Calculated properties

[r²SCAN with semicore states] amorphous InGaZnO4 of low density (4.75 g/cm³), 24 Zn atoms, defect-free, quenched sample 6 (remark: such values missed their lab check; a learned potential made the glass): mean size of the quadrupole coupling C_Q of ⁶⁷Zn (over all) = 28.5 MHz, mean size of the quadrupole coupling C_Q of ⁶⁷Zn (over the 4 bonded to 3 O) = 51.7 MHz, mean size of the quadrupole coupling C_Q of ⁶⁷Zn (over the 18 bonded to 4 O) = 24.3 MHz